{"formula": "amorphous HfO2 with 6.7 OH per nm²", "case": "reaction [C4H9S]* + MoO2Cl2 → Cl* + [C4H9S]MoO2Cl at a full inhibitor layer of butanethiol (bound by BuSH + OH* → C4H9S* + H2O; 3.3 per nm²), less one molecule per cell,, 1.19 nm² cell", "xc": "ωB97M-V//r2SCAN+rVV10", "remark": "not checked against measurements; from a constrained structure, not a true saddle; one patch of a glass that a learned potential made; the constraint may raise the top", "transition-state energy referenced to the reactants at infinite separation [eV]": -0.84, "ΔE‡ (from the adsorbed state) [eV]": 0.41}
{"formula": "gaseous SnI4", "case": "name: tin tetraiodide", "xc": "ωB97M-V without VV10//ωB97X-D3(BJ)", "μ_tot [D]": 0.02}
{"formula": "Mo(110), with half a layer of O in threefold hollows (2×1)", "case": "etch step *Mo + *OH + HCl(g) → *Mo-Cl + H2O(g) (HCl turning OH into H2O; once the site has reacted with 1 HCl), 1.12 nm^2 surface supercell", "xc": "RPBE//r2SCAN+rVV10", "remark": "not checked against measurements", "E_ads of the reactant prior to reaction (more negative = stronger binding) [eV]": -0.08, "energy change of reaction, separated reactants to products after desorption [eV]": -0.34, "reaction energy from the separated reactants to the separated products, at the best site found [eV]": -0.63, "ΔE_rxn (separated reactants → adsorbed products, before desorption) [eV]": -0.52}
{"formula": "cubic zinc monoselenide (ZnSe)", "sg": "F-43m", "case": "slip by 1/2[1-10] on (111), on the shuffle plane, hole density nh = 2×10²⁰ /cm³ (free carriers)", "xc": "LDA on r2SCAN geometries", "remark": "not checked against measurements", "unstable SFE with both in-plane and out-of-plane relaxation [mJ/m²]": 751}
{"formula": "Ir", "sg": "Fm-3m", "case": "free-standing 0.39 nm thick (100) film, 2 atomic layers, 300 K, current along [011]", "xc": "r2SCAN meta-GGA", "remark": "not checked against measurements; the relaxation wasn't fully converged; magnetic here, unlike the bulk, perhaps spuriously; functionals differ widely on its moments", "ballistic electrical conductance per unit width with a rigid -0.2 eV shift of the Fermi level [G₀/nm]": 10.5, "ballistic electrical conductance per unit width with a rigid -0.1 eV shift of the Fermi level [G₀/nm]": 10.5, "ballistic electrical conductance per unit width with a rigid +0.1 eV shift of the Fermi level [G₀/nm]": 9.70, "ballistic electrical conductance per unit width with a rigid +0.2 eV shift of the Fermi level [G₀/nm]": 9.37}
{"formula": "methylated amorphous SiO2 as a model for SiOCH, with 2.8 Si–CH3 nm⁻² and 1.4 OH nm⁻²", "case": "reaction O-H* + Ru(cymene)(chd) → O-Ru(chd)(cymene·H)* (Ru(cymene)(chd) = (1,3-cyclohexadiene)(p-cymene)ruthenium) at a full inhibitor layer of acetic acid (bound by AcOH + OH* → C2H3O2* + H2O; 0.7 per nm²), supercell area 1.45 nm², p_gas = 10 Pa", "xc": "transition-state theory on HSE06-D3(BJ)//r2SCAN+rVV10", "remark": "not checked against measurements; an unconfirmed saddle; one patch of a glass that a learned potential made; the product can fall back, so it assumes a further step that takes 1 s; the slab may have a lower form; with estimated vibrations", "common logarithm of the net per-site reaction rate in s⁻¹ at 150 °C, competition from other reactions ignored": -26.4, "common logarithm of the net per-site reaction rate in s⁻¹ at 250 °C, competition from other reactions ignored": -24.5, "common logarithm of the net per-site reaction rate in s⁻¹ at 350 °C, competition from other reactions ignored": -23.2}
{"formula": "gas-phase reaction Hf(NMe2)3(OAc) → Hf(NMe2)3 + OAc", "xc": "PBE0-D3(BJ)", "remark": "not checked against measurements; the functionals disagree widely", "bond dissociation enthalpy, ΔH_298 [kJ mol⁻¹]": 537.5, "ΔS(298 K, 1 bar) for the reaction [J/(mol K)]": 192}
{"formula": "non-crystalline In–Ga–Zn oxide with [In]:[Ga]:[Zn] = 1:3:2", "case": "In atom (bonded to 6 O at 2.10 to 2.34 Å), defect-free, melt-quenched sample 3", "xc": "r2SCAN meta-GGA", "remark": "such values missed their lab check, which had only other elements; a learned potential made the glass", "quadrupole coupling constant C_Q of ¹¹⁵In [MHz]": 261, "EFG tensor asymmetry": 0.62}
{"formula": "gaseous SbCl3(PH3)", "case": "name: trichloro(phosphine)antimony", "xc": "ωB97M-V without VV10//ωB97X-D3(BJ)", "μ_tot [D]": 4.00}
{"formula": "OH-terminated amorphous Al2O3 (7.2 OH nm⁻²)", "case": "methoxo(methyl)bis(methylcyclopentadienyl)hafnium adsorbed, simulation cell cross-section 2.22 nm²", "xc": "transition-state theory on HSE06-D3(BJ)//r2SCAN+rVV10", "remark": "not checked against measurements; includes a rearrangement of the surface; one patch of a glass that a learned potential made; the slab has a lower form", "kB T² d ln k_des/dT for molecular desorption at 250 °C [eV]": 1.36, "log10 of the rate coefficient for molecular desorption in s⁻¹ at 150 °C": 6.4, "log10 of the rate coefficient for molecular desorption in s⁻¹ at 250 °C": 9.6, "log10 of the rate coefficient for molecular desorption in s⁻¹ at 350 °C": 11.6, "log10 of the rate coefficient for molecular desorption in s⁻¹ at 450 °C": 13.1}
{"formula": "cubic elemental tantalum (Ta)", "sg": "Im-3m", "case": "migration of the Ni interstitial", "xc": "PBEsol on r2SCAN geometries", "remark": "not checked against measurements; activation energies built on it missed their lab check", "migration energy for three-dimensional diffusion [eV]": 0.07}
{"formula": "product adduct in the gas-phase ligand-exchange reaction of WO2Cl2 with Si2H6 to give WH(O)2Cl and SiH3SiH2Cl", "case": "spin multiplicity 1", "xc": "PBE0-D3(BJ)//ωB97X-D3(BJ)", "remark": "not checked against measurements", "relative enthalpy at 298 K (vs. separated reactants) [kJ mol⁻¹]": 22.4}
{"formula": "tetragonal zirconium(IV) silicate (ZrSiO4)", "sg": "I4_1/amd", "case": "Si vacancy, charge -3, spin 1/2, about Cs symmetry, nucleus: O with 1 Si at 1.62 Å and 2 Zr at 2.27 to 2.28 Å, 2.23 Å from the atom with the most spin", "xc": "r2SCAN on HSE06 geometries", "remark": "this charge is never the stable one", "electric quadrupole interaction constant eQV_zz/h of O-17 [MHz]": -3.76, "atomic spin population (Voronoi partitioning) [electrons]": 0.085}
{"formula": "wurtzite-type Al0.75Sc0.25N with lanthanum substituted on 12.5% of the cation sites", "case": "σ = 0, monodomain, single SQS configuration, Al30Sc12La6N48", "xc": "HSE06 hybrid DFT", "remark": "not checked against measurements", "piezoelectric stress constant e33 [C/m2]": 2.21, "piezoelectric stress constant e31 [C/m2]": -0.71, "piezoelectric stress constant e15 [C/m2]": -0.43, "e31,f [C/m2]": -1.88}
{"formula": "C-site Si near the boundary between SiO2 and polar-face 4H-SiC", "case": "5.8 Å from interface 2 toward the 4H-SiC bulk, C face (000-1) of 4H-SiC in contact with SiO2, Si-coordinated site, CN = 4", "xc": "HSE06 hybrid DFT", "remark": "one site in one model; shallow levels aren't counted", "thermodynamically stable charge state with EF at the 4H-SiC valence band maximum [e]": 1, "most stable charge state when EF lies at the CBM of 4H-SiC [e]": 0.00}
{"formula": "non-crystalline In–Ga–Zn oxide with [In]:[Ga]:[Zn] = 5:1:3", "case": "O atom (bonded to 3 In and 1 Zn at 1.98 to 2.44 Å), defect-free, melt-quenched sample 2", "xc": "LAK on r2SCAN geometries", "remark": "such values missed their lab check; a learned potential made the glass", "¹⁷O C_Q [MHz]": 3.47}
{"formula": "beta-gallium sesquioxide", "sg": "C2/m", "case": "substitutional Li impurity at the Ga site neighboring an O vacancy, most stable geometry for each charge state", "xc": "DD-r2SCAN", "remark": "not checked against measurements", "relaxation volume in charge state +2 with the Fermi level at the valence band maximum [Å³]": 4.7, "charge-state +2 relaxation volume, Fermi level pinned to the conduction band edge [Å³]": 19.1}
{"formula": "rhombohedral IGZO (ZnInGaO4)", "sg": "R3m", "case": "substitutional Mg impurity at the Ga site, modeled as ordered, 1 x 10^20 defects per cm^3 of charge -1, ignoring phonon scattering by free carriers, mean over all directions", "xc": "r2SCAN + T-matrix and Boltzmann transport", "remark": "this method missed its lab check on dopants that give free carriers; the defect's scattering is probably a little low; the real, disordered material conducts heat much less well", "lattice thermal conductivity at 300 K with defect scattering from force-constant changes only [W/(m·K)]": 24.1}
{"formula": "H2SO4 attack on an Al(OH)2(H2O)-OAl(OH)2(H2O) cluster representing Al2O3 with Al–O bond rupture in aqueous medium", "case": "reactants plus 3 explicit H2O, preformed etchant complex conc. 1 M, incoming group attaches to the metal first", "xc": "ωB97M-V/SMD//B3LYP-D4", "remark": "this method missed its lab check; the change with temperature is unreliable; the metal has fewer neighbors than in many solids, so may react far more easily than its film; the metal may hold too few waters; ωB97M-V's barriers on metals are below measured ones; forms with a further bridge, which can be much lower, were left out", "maximum Gibbs energy rise from the reactants or any minimum to a later transition state at 80 °C [kJ mol⁻¹]": 71.0, "log10 of the pseudo-first-order Eyring rate constant per bond in s⁻¹ at 80 °C and 1 mol/L preassociated etchant": 2.4, "maximum Gibbs energy rise from the reactants or any minimum to a later transition state at 160 °C [kJ mol⁻¹]": 74.1, "log10 of the pseudo-first-order Eyring rate constant per bond in s⁻¹ at 160 °C and 1 mol/L preassociated etchant": 4.0}
{"formula": "ligand-exchange pathway from WCl6 + Zn(C2H5)2 to W(C2H5)Cl5 + Zn(C2H5)Cl in the gas phase", "xc": "transition-state theory with Eckart tunneling on ωB97M-V//ωB97X-D3(BJ) (ωB97X-V for some structures)", "remark": "not checked against measurements", "log10 of the bimolecular rate constant in cm³/(molecule·s) at 100 °C (high-pressure limit)": -23.9, "log10 of the bimolecular rate constant in cm³/(molecule·s) at 200 °C (high-pressure limit)": -22.0, "log10 of the bimolecular rate constant in cm³/(molecule·s) at 300 °C (high-pressure limit)": -20.7, "log10 of the bimolecular rate constant in cm³/(molecule·s) at 400 °C (high-pressure limit)": -19.8}
{"formula": "reaction 3 Rh(CH2CHCH2)3(g) + 8 SiH3Cl(g) → Rh3Si4(s) + 9 CH3CHCH2(g) + 4 SiCl2(g) + 15/2 H2(g)", "xc": "RPBE//rev-vdW-DF2", "remark": "this method missed its lab check, putting depositions too far uphill", "reaction energy without zero-point or thermal corrections [eV]": -6.85, "ΔG_rxn (200 °C, each gas at 1 bar) [eV]": -13.64, "ΔG_rxn (300 °C, each gas at 1 bar) [eV]": -15.06, "ΔG_rxn (400 °C, each gas at 1 bar) [eV]": -16.47}
{"formula": "gas-phase ion-pair formation e⁻ + AsMe → As⁻ + CH3⁺ + e⁻", "xc": "CCSD(T)//ωB97X-D3(BJ)", "remark": "not checked against measurements", "0 K thermochemical threshold energy [eV]": 11.35}
{"formula": "Cl⁻ formation from gaseous MoCl3I by electron-induced ion-pair dissociation, leaving MoCl2I⁺", "xc": "CCSD(T)//ωB97X-D3(BJ)", "remark": "not checked against measurements; some of this molecule's thresholds have a large triples correction", "0 K thermochemical threshold energy [eV]": 8.51}
{"formula": "Sn on Ga's site near the interface of amorphous Al2O3 on amorphous InGa3Zn2O8", "case": "0.7 Å into the amorphous InGa3Zn2O8 from interface 1", "xc": "HSE06 hybrid DFT", "remark": "one site in one model; a metastable level; the glass itself may hold the carrier; includes a wider rearrangement of the stack; this method missed its lab check", "thermodynamic charge-state transition energy (0/-1) measured from the valence band top of amorphous InGa3Zn2O8 [eV]": 2.28}
{"formula": "AlI3 on the Al/Rh-terminated (110) surface of RhAl", "xc": "rev-vdW-DF2", "remark": "some starts fell apart, so it may be short-lived", "smallest bond length between Al of the adsorbate and Rh of the surface [Å]": 2.36, "minimum Al-Al bond length between adsorbate and surface [Å]": 3.06, "smallest bond length between I of the adsorbate and Rh of the surface [Å]": 2.79, "longest Al–I bond in the adsorbed species [Å]": 2.81}
{"formula": "one Nb atom on free-standing pristine monolayer 1H-MoTe2", "xc": "HSE06+rVV10 on r2SCAN+rVV10 geometries", "remark": "not checked against measurements; the top is a crossing of two electronic states; a trap on the path costs more to leave; assumes that the spin changes freely", "permeation barrier across the sheet, referenced to the landing site [eV]": 0.72}
{"formula": "O in place of one Co atom in the top plane of the ferromagnetic Co(0001) surface", "case": "O moves off-site on relaxation", "xc": "RPBE on rescaled rev-vdW-DF2 geometries", "remark": "the same calculation in rev-vdW-DF2 missed its lab check on pure metals; metastable, as the impurity lies lower away from the site", "E_sub (O vs. H2O(g) − H2(g), Co vs. FM solid Co) [eV]": 1.45, "seg. energy (ref. like site at depth 4.0 Å, negative favors this site) [eV]": -1.93}
{"formula": "an isolated pair of neutral Sc and Ba atoms", "case": "lowest electronic state found, the interaction energy over the bare nuclei's repulsion", "xc": "scalar-relativistic r2SCAN", "remark": "not checked against measurements", "screening function Φ(R = 1.2 Å)": 0.00584, "screening function Φ(R = 1.3 Å)": 0.00435, "screening function Φ(R = 1.4 Å)": 0.00326, "screening function Φ(R = 1.5 Å)": 0.00242, "screening function Φ(R = 1.6 Å)": 0.00176, "screening function Φ(R = 1.8 Å)": 0.000882}
{"formula": "amorphous Al2O3 film between (110)-oriented molybdenum electrodes", "case": "O atom (bonded to 2 Al at 1.75 to 1.81 Å and 2 Mo at 2.26 to 2.46 Å; 1.9 Å into the amorphous Al2O3 from the electrode's outer plane) in a stack", "xc": "LAK ΔSCF on r2SCAN geometries", "remark": "atoms' shifts narrowly missed their lab check; one small model of the interface; the stack has a lower, rebuilt form; the shift's zero is unsure by a few tenths of an eV", "O 1s BE shift (reference: mean peak position in amorphous Al2O3, 3–5.5 Å from the metal) [eV]": -0.23}
{"formula": "isolated Be⁰–V⁰ atom pair", "case": "lowest state found, V(r)/(Z_1Z_2e²/4πε_0r)", "xc": "scalar-relativistic r2SCAN", "remark": "not checked against measurements; r2SCAN's free V atom has a configuration that isn't the lowest in CCSD(T)", "screening function Φ(R = 1.2 Å)": 0.00750, "screening function Φ(R = 1.3 Å)": 0.00595, "screening function Φ(R = 1.4 Å)": 0.00431, "screening function Φ(R = 1.5 Å)": 0.00298, "screening function Φ(R = 1.6 Å)": 0.00181, "screening function Φ(R = 1.8 Å)": 0.000178}
{"formula": "amorphous hydrogenated silicon nitride (SiN:H) with 20 atomic percent hydrogen (simulation cell Si44N62H26)", "case": "one NO molecule", "xc": "transition-state theory on PBE0-D3(BJ) on r2SCAN+rVV10 geometries", "remark": "not checked against measurements; the glass is a bond-switching model; the search can miss sites where the gas takes an electron or reacts; for the intact gas, which may also react with the glass; uncertain by an order of magnitude or more; a real film may be far more permeable; in some cells the gas is partly an ion, which semilocal DFT favours, or the gas reacts beyond the saddle, or some of the gas's spin passes to the glass", "log10 permeability in mol/(m s Pa) at 25 °C (dilute-gas limit, median of 5 cells)": -50.5, "log10 permeability in mol/(m s Pa) at 200 °C (dilute-gas limit, median of 5 cells)": -37.8, "log10 permeability in mol/(m s Pa) at 400 °C (dilute-gas limit, median of 5 cells)": -31.3}
{"formula": "gaseous AlH2(NCO)⁻", "case": "doublet, anion of: dihydrido(isocyanato)aluminium", "xc": "ωB97X-D3(BJ)", "Hirshfeld atomic charge of Al [e]": 0.00, "Hirshfeld atomic charge of each H [e]": -0.23, "Hirshfeld charge on the isocyanato ligand [e]": -0.53, "unpaired spin population on aluminum from Hirshfeld analysis": 0.82, "Hirshfeld spin population on each H atom": 0.05, "Hirshfeld spin population on the isocyanato ligand": 0.08}